DFT results

crystal, system, theory, remark, result
cubic zinc-blende ZnO with Ga substituted on 8.33% of the cation sites and 4.17% of the cation sites left vacant for charge compensation, "fully relaxed Zn₄₂Ga₄O₄₈ supercell, one special quasi-random structure", r2SCAN, -, lattice constant a 4.549 Å
rs-GaN with 8.33 cation% Be and 8.33 cation% Zr, "fully relaxed Ga₄₀Be₄Zr₄N₄₈ supercell, one special quasi-random structure", r²SCAN+rVV10, not checked against measurements, lattice constant a 4.251 Å
perovskite-phase BaTiO₃ with Bi occupying 4 of the Ba sites and Sc occupying 4 of the Ti sites in 8 formula units, "Cc (No. 9), one stress-free SQS cell, pseudocubic setting with a ≤ b ≤ c", PBEsol, not checked against measurements, lattice constant a 3.989 Å; lattice constant b 3.989 Å; lattice constant c 4.203 Å; volume per formula unit 66.89 Å³; mean bond angle at the anions that join octahedra 162.7 degrees; largest deviation of a cell angle from 90° 0.5 degrees
layered hexagonal (held flat) Al0.67Sc0.33N with C on 2.08% of the anion sites and O on 2.08% of the anion sites, "fully relaxed Al₃₂Sc₁₆CN₄₆O supercell, one special quasi-random structure", PBEsol, not checked against measurements, lattice constant a 3.431 Å; lattice constant c 4.291 Å
layered hexagonal AlN (held flat) where O fills 6.25% of the anion sites and compensating vacancies fill 2.08% of the cation sites, "clamped to the wurtzite phase's (0001) plane at -2% biaxial strain, Al47N45O3 cell", r2SCAN, not checked against measurements, lattice constant a 3.046 Å; lattice constant c 4.522 Å
rock salt ZnO with Li on 16.7% of the cation sites and Al on 16.7% of the cation sites, "stress-free, one quasi-random Zn32Li8Al8O48 cell", PBEsol, not checked against measurements, lattice constant a 4.192 Å
180° ferroelectric domain wall on (100) in tetragonal Pb₀.₆₆₇Ca₀.₃₃₃TiO₃, one randomly generated configuration with 180 sites, r²SCAN+rVV10, -, lattice constant a (of a single domain) 3.845 Å; lattice constant c (of a single domain) 4.159 Å
wurtzite GaN with Li on 8.33% of the cation sites and Zr on 16.7% of the cation sites, "stress-free, one quasi-random Ga36Zr8Li4N48 cell", HSE06, not checked against measurements, lattice constant a 3.273 Å; lattice constant c 5.185 Å
polar orthorhombic (Pca21) HfO₂ with Ba on 3.12% of the cation sites and W on 3.12% of the cation sites, "fully relaxed Hf₃₀BaWO₆₄ supercell, one special quasi-random structure", PBEsol, not checked against measurements, lattice constant a 5.251 Å; lattice constant b 5.044 Å; lattice constant c 5.070 Å
planar-constrained layered hexagonal phase of Al₀.₇₅Sc₀.₂₅N with 2.08% of the cations replaced by Si and 2.08% of the anions by C, "fully relaxed Al₃₅Sc₁₂SiCN₄₇ supercell, one special quasi-random structure", LDA, not checked against measurements, lattice constant a 3.370 Å; lattice constant c 4.214 Å
"Ca-Zr co-doped h-BN-like AlN (16.7% Ca, 16.7% Zr of cation sites), constrained to be planar", "on a wurtzite-phase (0001) template at +3% epitaxial strain, single quasirandom Al₃₂Ca₈Zr₈N₄₈ supercell", r²SCAN+rVV10, not checked against measurements, lattice constant a 3.405 Å; lattice constant c 4.517 Å
Hf₀.₇₅Zr₀.₂₅O₂ (polar orthorhombic Pca2₁) doped with Ba on 6.25% of the cation sublattice and charge-balanced by vacancies on 3.12% of O sites, "fully relaxed Hf₂₃Zr₇Ba₂O₆₂ supercell, one special quasi-random structure", r2SCAN, not checked against measurements, lattice constant a 5.304 Å; lattice constant b 5.039 Å; lattice constant c 5.129 Å
"Zn₀.₆₇Mg₀.₃₃O:Ca (4.17 cat%), layered hexagonal structure with the layers fixed flat", "fully relaxed Zn₃₀Mg₁₆Ca₂O₄₈ supercell, one special quasi-random structure", PBEsol, not checked against measurements, lattice constant a 3.466 Å; lattice constant c 4.376 Å
"Li-In co-doped h-BN-like ZnO (25% Li, 25% In of cation sites), constrained to be planar", "fully relaxed Zn₂₄Li₁₂In₁₂O₄₈ supercell, one special quasi-random structure", r²SCAN+rVV10, not checked against measurements, lattice constant a 3.492 Å; lattice constant c 4.454 Å
perovskite SrHfO3 with 1 Zn for Hf and 1 O vacancy in 8 formula units, "lowest arrangement found, stress-free, space group P1, pseudocubic axes a ≤ b ≤ c", LDA, not checked against measurements, lattice constant a 4.021 Å; lattice constant b 4.024 Å; lattice constant c 4.030 Å; volume per formula unit 65.22 Å³; mean bond angle at the anions that join octahedra 156.2 degrees; largest deviation of a cell angle from 90° 0.3 degrees
"lithium and yttrium co-doped zinc blende ZnO, 4.17 at.% Li and 4.17 at.% Y on the cation sublattice", "fully relaxed Zn₄₄Li₂Y₂O₄₈ supercell, one special quasi-random structure", LDA, not checked against measurements, lattice constant a 4.510 Å
rutile TiO₂ with 3 B substituting for Ti and 1 B interstitial per 16 formula units, "lowest-energy arrangement identified, zero stress, space group P1, ideal rutile cell setting with a ≤ b", PBEsol, not checked against measurements; the rutile cell can't hold a distortion that may lower it, lattice constant a 4.617 Å; lattice constant b 4.677 Å; lattice constant c 2.862 Å; volume per formula unit 30.90 Å³; largest deviation of a cell angle from 90° 0.3 degrees
"La/Al co-substituted Sr₅Ti₄O₁₃ (Ruddlesden-Popper phase, 2 La replacing Sr and 2 Al replacing Ti in 2 f.u.)", "lowest-energy configuration found, zero stress, SG P1̄, ideal RP-cell axes a ≤ b", LDA, not checked against measurements, lattice constant a 3.825 Å; lattice constant b 3.825 Å; lattice constant c 35.282 Å; volume per formula unit 258.12 Å³; mean bond angle at the anions that join octahedra 172.8 degrees; largest deviation of a cell angle from 90° 0.1 degrees
perovskite-phase BaTiO₃ with Ca occupying 4 of the Ba sites and Zr occupying 4 of the Ti sites in 8 formula units, "SQS, no configurational averaging, zero stress, space group: P1, pseudocubic axes: a ≤ b ≤ c", PBEsol, not checked against measurements, lattice constant a 3.969 Å; lattice constant b 4.003 Å; lattice constant c 4.077 Å; volume per formula unit 64.76 Å³
"Na-Ga co-doped h-BN-like ZnO (4.17% Na, 4.17% Ga of cation sites), constrained to be planar", "fully relaxed Zn₄₄Na₂Ga₂O₄₈ supercell, one special quasi-random structure", PBEsol, not checked against measurements, lattice constant a 3.424 Å; lattice constant c 4.470 Å
"In-Gd co-doped h-BN-like AlN (8.33% In, 8.33% Gd of cation sites), constrained to be planar", "fully relaxed Al₄₀In₄Gd₄N₄₈ supercell, one special quasi-random structure", PBEsol, not checked against measurements, lattice constant a 3.395 Å; lattice constant c 4.350 Å
"polar orthorhombic (Pca2_1) Hf₀.₅Zr₀.₅O₂, Al on 6.25% of cation sites, Ti on 3.12% of cation sites, compensating O vacancies on 1.56% of O sites", "fully relaxed Zr₁₅Hf₁₄Al₂TiO₆₃ supercell, one special quasi-random structure", r²SCAN+rVV10, not checked against measurements, lattice constant a 5.245 Å; lattice constant b 5.007 Å; lattice constant c 5.049 Å
wurtzite ZnO with Na on 25% of the cation sites and In on 25% of the cation sites, "stress-free, one quasi-random Zn24Na12In12O48 cell", PBEsol, not checked against measurements, lattice constant a 3.421 Å; lattice constant c 5.279 Å
"Sr-Sn co-doped h-BN-like AlN (12.5% Sr, 12.5% Sn of cation sites), constrained to be planar", "fully relaxed Al₃₆Sr₆Sn₆N₄₈ supercell, one special quasi-random structure", r2SCAN, not checked against measurements, lattice constant a 3.509 Å; lattice constant c 4.323 Å